Formula & System & Method & Remark & Lower limit of log10 of the uptake rate on TiN(100) over that on Si3N4 (150 °C) & Upper limit of log10 of the uptake rate on TiN(100) over that on Si3N4 (150 °C) \\
\hline
bare TiN(100) compared with a-Si$_3$N$_4$ terminated by 4.3 NH$_2$ and 4.3 NH groups per nm² & initial uptake of (2,4-dimethylpentadienyl)(ethylcyclopentadienyl)ruthenium after the inhibitor butanal (100 Pa; a full layer wherever it stays), precursor pressure at the surface 10 Pa & transition-state theory on optB88-vdW//r²SCAN+rVV10 (no better than guessing on published processes) & r2SCAN+rVV10 missed its lab check on sticking probabilities; first steps on ideal surfaces, not a film's selectivity; one patch of a glass that a learned potential made; the limits are for a further step that takes 1 s or no time; the slab has a lower form; this approach missed its lab check on selectivity; uptake on Si3N4 may be too low; uptake on TiN(100) may be too low & -63.7 & -55.7 \\